First-principles data

ZnLa$_2$BaTe$_5$ in I4/mcm, no. 140 | SG4 | formation energy from the elements -1.33 eV/atom
ordered Rb$_{0.5}$Na$_{0.5}$Br in R-3m, no. 166 | RPA@r²SCAN | formation energy from the elements -1.99 eV/atom
ZrCdSeO$_6$ in P312, no. 149 | MACE-MPA-0 (machine-learned potential) | formation energy from the elements -1.69 eV/atom
Ti3Ir2NiInAl2 in Amm2 | optPBE-vdW | formation energy from the elements -0.70 eV/atom
Ti2HfNbC4 in P4mm | r2SCAN meta-GGA | formation energy from the elements -0.97 eV/atom
NbV$_2$ZrN$_4$ in P4/mmm, no. 123 | GGA-PBEsol (remark: not the ground state) | formation energy from the elements -1.26 eV/atom
Al$_3$GaInSb$_5$ in R3m, no. 160 | optB88-vdW (remark: doubtful: it includes the strain energy of another functional's geometry) | formation energy from the elements -0.18 eV/atom
BiLaO$_4$ in I4$_1$/a, no. 88 | r2SCAN meta-GGA | formation energy from the elements -2.15 eV/atom
ordered YP$_{0.75}$Sb$_{0.25}$ in Cmmm, no. 65 | OFR2 | formation energy from the elements -1.62 eV/atom
InIr$_2$Hf in Fm-3m, no. 225 | PET-OMAD-S (machine-learned potential) | formation energy from the elements -0.57 eV/atom
SnMgPb$_2$Te$_4$ in R-3m, no. 166 | OFR2 (remark: doubtful: it includes the strain energy of another functional's geometry) | formation energy from the elements -0.50 eV/atom
Ge$_2$BiSbTe$_5$ in Cm, no. 8 | LAK (remark: doubtful: it includes the strain energy of another functional's geometry) | formation energy from the elements 0.03 eV/atom